compound	system	functional	remark	isotropic ¹⁷O HFCC [MHz]	oxygen-17 anisotropic hyperfine constant b, defined by A∥ = a + 2b [MHz]
ferroelectric orthorhombic HfO₂	oxygen divacancy, charge +1, spin 1/2, on the O site with 3 Hf at a mean 2.10 Å and the O site with 4 Hf at a mean 2.18 Å, about C1 symmetry, nucleus: O with 3 Hf at 2.05 to 2.16 Å, 2.11 Å from the atom with the most spin	r2SCAN on HSE06 geometries	the electron may be partly the host's own; in a test radical the isotropic part was over 25% off the all-electron value	-12.7	-3.34